Calculated properties

We ran hybrid DFT (HSE06) on LaBiO4 [#15] and found that its shortest Bi–X distance (X in the first shell) is 2.018 Å and its longest Bi bond length in the first coordination shell is 2.341 Å.

We ran DFT (r2SCAN) on BaSrBi4O12 [#12] and found that its shortest Bi–X distance (X in the first shell) is 2.104 Å and its longest Bi bond length in the first coordination shell is 2.138 Å.